[PW91] face-centered cubic palladium: Drude plasma energy (mean over directions) = 6.949 eV, resistivity times mean free path, ρλ (mean over directions) = 4.434 10⁻¹⁶ Ω m²; vs experiment: plasma energy = 6.5 eV (crystalline, Drude fit)